DFT results

We ran r²SCAN+rVV10 on BaPbO2 (C2/m, #12) and found that its density is 7.90 g/cm³ and its cohesive energy is 4.85 eV/atom.

When Li2PdC3 (P-3m1, #164) is calculated with r²SCAN, the density is 3.38 g/cm³, the cohesive energy is 5.05 eV/atom and the states at Fermi level is 0.247 per eV per atom.

When NaCo(CO3)2 (R-3, #148) is calculated with r²SCAN, the density is 3.49 g/cm³, the energy above competing phases is -30 meV/atom and the cohesive energy is 5.35 eV/atom.

We ran r²SCAN+rVV10 on KInS2 (R-3m, #166) and found that its density is 3.83 g/cm³, its energy above competing phases is 10 meV/atom and its cohesive energy is 3.58 eV/atom.